First-principles data

tetragonal Y5NiSe4(110) slab (space group I4/m), 12.6 Å thick film
functional: HLE17
work function: 3.74 eV

rhombohedral Sc3In2Ga2N7 (space group R3m)
functional: mBEEF
calculated widest gap near the Fermi level: 2.190 eV
calculated gap between filled and empty levels: 2.190 eV

rhombohedral ordered In0.625Ga0.375As (space group R3), Al dopant on a Ga site, 1 of 6 replaced
functional: HSE06
remark: doubtful: it includes the strain energy of another functional's geometry
substitution energy: -0.33 eV

tetragonal Sc2IrAl (space group P4/mmm)
functional: r2SCAN
density of states within about 0.4 eV of the Fermi level: 0.438 states/eV per atom

trigonal In3AlAsSb3 (space group P3m1)
functional: r2SCAN
lattice constant a: 4.470 Å
lattice constant c: 14.79 Å

hexagonal Hf4ZnAlN2 (space group P-6m2)
functional: PET-OMat-S (machine-learned potential)
elastic constant C44: 80.85 GPa
Poisson's ratio (Hill average): 0.254
longitudinal speed of sound in a polycrystal: 4.774 km/s
transverse speed of sound in a polycrystal: 2.740 km/s
elastic Debye temperature: 361.1 K

PtGeS (space group Pca21), (010) surface, 11.8 Å film
functional: r2SCAN
mean distance to the nearest neighbour: 2.323 Å
distance between the film's outermost nuclei: 9.405 Å
shortest distance between two atoms: 2.285 Å

monoclinic bismuth orthotantalate (BiTaO4) (space group Cm)
functional: HSE06
shortest distance between two atoms: 1.836 Å

orthorhombic Sn3CuO4 (space group Amm2), nanosheet, thickness of 2 layers
functional: r²SCAN+rVV10
density of states within about 0.2 eV of the Fermi level: 0.167 states/eV per atom

c-trihafnium tetranitride, Mo dopant on a Hf site, 1 of 12 replaced
functional: HSE06
calculated gap between filled and empty levels: 0.763 eV

trigonal ScTeI (space group P3m1), neutral Te vacancy, 27-atom supercell, referenced to the pure elements
functional: r²SCAN+D3(BJ)
formation energy: 3.73 eV

Pt2NiGe4 (space group R-3m)
functional: HSE06
density of states within about 0.4 eV of the Fermi level: 0.281 states/eV per atom

TlHBr2 (space group I4/mcm)
functional: GLLB-SC
hole mass (harmonic mean over directions): 0.710 m_e

LaH2Cl (space group R-3m), sheet, 3 layers
functional: rVV10
electron effective mass: 2.03 electron masses

cubic YNi4In (space group F-43m), Fe dopant on a Ni site, 1 of 16 replaced
functional: r2SCAN
lattice constant a: 7.012 Å
mean distance from the doped site to its 6 nearest neighbours: 2.439 Å
change in volume per atom: 0.979 %

trigonal CsRb3K2Bi2 (space group P3m1), neutral K-on-Rb antisite defect (next to 4 Bi, 1 Cs, 3 K and 3 Rb), 32-atom supercell, referenced to the pure elements
functional: vdW-DF-cx
remark: doubtful: it includes the strain energy of another functional's geometry
formation energy: 0.08 eV

CdGeO3 (space group C2/c), (001) surface, 10.5 Å film
functional: r2SCAN
ionization energy: 6.78 eV

rhombohedral Sc4PtCu2Al (space group R-3m), Ag dopant on a Cu site, 1 of 8 replaced
functional: MS-PBEl
density of states within about 0.4 eV of the Fermi level: 0.612 states/eV per atom

monoclinic ZrTi2Nb6(100) slab (space group C2/m), 9.6 Å thick film
functional: PBEsol
density of states within about 0.2 eV of the Fermi level: 1.366 states/eV per atom

CsB3H3 (space group Fm-3m), neutral B vacancy, 28-atom cell
functional: HSE06
remark: doubtful
calculated widest gap near the Fermi level: 1.490 eV

BaSrCuAsO (space group Pm)
functional: SOGGA11
electron effective mass: 0.90 electron masses

L12 TiPd3 (space group Pm-3m), Fe dopant on a Ti site, 1 of 8 replaced
functional: PBEsol
spin polarisation near the Fermi level: -27.24 %
net spin moment of the cell: 4.583 μB
largest spin moment on one atom: 3.436 μB

D022 VPt3 (space group I4/mmm), Ir dopant on a vanadium site, 1 of 8 replaced
functional: r2SCAN
density of states within about 0.4 eV of the Fermi level: 0.847 states/eV per atom
spin polarisation near the Fermi level: 28.06 %
net spin moment of the cell: 6.208 μB
largest spin moment on one atom: 1.492 μB

rhombohedral RuGaF6 (space group R-3), neutral F vacancy, 32-atom simulation cell
functional: r2SCAN
net spin moment of the cell: 5 μB
largest spin moment on one atom: 1.461 μB